Simulation summary

Compound	System	Theory	Remark	Harmonic wavenumber [cm-1]
α-cristobalite SiO2(101) with 4.9 single silanols per nm²	band of the Si-O stretch of OH bonded to Hf and Si (one mode per cell) at the reacting site after the step Hf-O-H* + GaMe3 → Hf-O-GaMe2* + CH4 (earlier: HfCl4 binds at O-H and loses Cl as HCl, then H2O replaces the grafted group's Cl with OH, releasing HCl (three times)), 1.6 nm² cell	PBEsol	such values missed their lab check in r2SCAN+rVV10; the product may have lower forms	827